the gas-phase ion-pair formation e⁻ + SnMe3(dmae) → SnMe2(dmae)⁺ + CH3⁻ + e⁻ (dmae: 2-dimethylaminoethoxo) was studied in PBE0-D3(BJ)//ωB97X-D3(BJ) (remark: not checked against measurements), where its thermochemical threshold energy at 0 K equals 7.72 eV.